Computed values

Calculations on ordered BeS0.5Se0.5 (P-4m2) (+1.6% strain along the [110] axis, no transverse cell relaxation) with r2SCAN yield a mean nearest-neighbour (NN) spacing of 2.167 Å, a smallest first-neighbour distance of beryllium of 2.148 Å and a d_max from Be to its first coordination shell of 2.225 Å.
With r2SCAN, we obtain for WRuCoNi (Pmmm) (+3% biaxial strain in the (001) plane, other dimensions held) a mean nearest-neighbour (NN) spacing of 2.644 Å, a smallest first-neighbour distance of nickel of 2.644 Å and a d_max from Ni to its first coordination shell of 2.665 Å.
Calculations on In2Al5P3As4 (R3m) (at the lattice parameters of In2Ga5P3As4) with r2SCAN yield a mean nearest-neighbour (NN) spacing of 2.442 Å and an average nearest-neighbor distance at the 4-coordinate Al site of 2.449 Å.
With r2SCAN, we obtain for ZnTe (F-43m) (+2.25% biaxial strain in the (111) plane, other dimensions held) a mean nearest-neighbour (NN) spacing of 2.668 Å, a smallest first-neighbour distance of tellurium of 2.668 Å and a d_max from Te to its first coordination shell of 2.693 Å.
Calculations on ordered In0.75Ga0.25Te0.5Se0.5 (R3m) (strained +0.75% in shear between [1-100] and [11-20]) with r2SCAN+D3(BJ) yield a mean nearest-neighbour (NN) spacing of 2.693 Å, a smallest first-neighbour distance of selenium of 2.568 Å and a d_max from Se to its first coordination shell of 2.664 Å.
With r2SCAN, we obtain for BaRhO6I (P312) (strained +4.5% in shear between [11-20] and [0001]) a mean nearest-neighbour (NN) spacing of 2.005 Å, a smallest first-neighbour distance of iodine of 1.911 Å and a d_max from I to its first coordination shell of 1.915 Å.
With r2SCAN, we obtain for In2C3N6 (C2/m) (on the lattice of Y2C3N6) a mean nearest-neighbour (NN) spacing of 1.430 Å and an average nearest-neighbor distance at the 7-coordinate In site of 2.424 Å.
With HSE06, we obtain for TiSnS2Te2 (C2) (at the lattice parameters of WSnS2Te2) a mean nearest-neighbour (NN) spacing of 2.469 Å and an average nearest-neighbor distance at the 2-coordinate Ti site of 2.297 Å.
Calculations on lanthanum aluminum germanide (I41md) (at the lattice parameters of LaNiGe) with r2SCAN yield a mean nearest-neighbour (NN) spacing of 2.647 Å and an average nearest-neighbor distance at the 3-coordinate Al site of 2.406 Å.
With r2SCAN, we obtain for CaMgAu2 (P4/mmm) (strained +3.6% in shear between [100] and [001]) a mean nearest-neighbour (NN) spacing of 2.894 Å, a smallest first-neighbour distance of gold of 2.829 Å and a d_max from Au to its first coordination shell of 3.470 Å.
With r2SCAN, we obtain for dimagnesium titanate (C2/m) (at the lattice parameters of Mg2HfO4) a mean nearest-neighbour (NN) spacing of 1.996 Å and an average nearest-neighbor distance at the 6-coordinate Ti site of 2.052 Å.
Calculations on LaIrPt (Imma) (on the lattice of LaIrNi) with r2SCAN yield a mean nearest-neighbour (NN) spacing of 2.773 Å and an average nearest-neighbor distance at the 6-coordinate Pt site of 2.629 Å.